First-principles data

Formula  Space group  Functional  K/μ  Compressional wave velocity [km/s]  S-wave velocity VS [km/s]  Average sound velocity [km/s]  Debye temperature (ΘD) [K]  Lower limit of lattice thermal conductivity [W/mK]
trigonal Cs2KI3  P-3m1, No. 164  r2SCAN+rVV10  2.26  2.27  1.20  1.34  107  0.19